First-principles data

Crystal	Symmetry	Functional	Formation energy [eV per atom]
tetragonal Cd₄BeS₅	I4̄	r2SCAN+rVV10	-0.85
TiCoB3	Cmcm	r²SCAN	-0.75
CaPt4Ga2	P42/mnm	r²SCAN	-0.83
tetragonal Fe₆CoGe	P4/mmm	r²SCAN	-0.07
Bi2O2Te	I4/mmm	r2SCAN+rVV10	-1.02
orthorhombic Pt₃Cu₃Al₂	Pmmm	r²SCAN	-0.62
orthorhombic Y₂₀FeSi₁₁	Amm2	r²SCAN	-0.69
tetragonal Ag₂ZnGeTe₄	I4̄2m	r²SCAN	-0.19